Formula, Space group, Method, Remark, Formation enthalpy [eV atom⁻¹]
ScRh₂Si, I4/mmm, optB88-vdW, doubtful: it includes the strain energy of another functional's geometry, -0.92
CdAt₂, P3̄m1, r2SCAN+D3(BJ), -, -0.78
MgRu₂Ge₂, I4/mmm, PET-OMAD-S (machine-learned potential), -, -0.24
Ba2H3I, P-3m1, HSE, -, -1.01
YTlGeBr₆, P312, GGA-PBEsol, -, -1.36
Sr₄SbBr₅, C2/m, r²SCAN, -, -2.23
Sn2TeS6, P-31m, rVV10, -, -0.34
Rh₅Cu₂, Immm, HSE, doubtful: it includes the strain energy of another functional's geometry, 0.06
LiSr₄Ta₃O₁₂, Im3̄m, LDA, doubtful: it includes the strain energy of another functional's geometry, -3.27
Cu3Ag6Pd3Sn4, Cm, HSE, doubtful: it includes the strain energy of another functional's geometry, -0.18
MnRh₃Ga₂, P3̄m1, SevenNet-0 (machine-learned potential), -, -0.60
ordered CdS₀.₂Se₀.₆Te₀.₂, R3m, HSE, -, -0.72
Pd6In3Sn5, Cm, OFR2, doubtful: it includes the strain energy of another functional's geometry, -0.44
Ti₆RhCu, I4/mmm, PET-MAD-S 1.6 (machine-learned potential), -, -0.27
HfZr₃SiC₂, Cmcm, r2SCAN+SOC, doubtful: it includes the strain energy of another functional's geometry, -0.93
Ca2Fe2P2CN, Imma, GGA-PBEsol, -, -0.71